Calculated properties

the Pb<sub>2</sub>SnSeTe<sub>2</sub> (11-20) surface (P3m1) (thickness t = 4.4 Å) was studied in PBEsol, where its surface energy per unit area equals 0.26 J/m^2.

the Mg<sub>3</sub>Y<sub>2</sub>Cu (10-10) surface (P6<sub>3</sub>/mmc) (thickness t = 10.2 Å) was studied in HSE06 (remark: doubtful: it includes the strain energy of another functional's geometry), where its surface energy per unit area equals 0.92 J/m^2.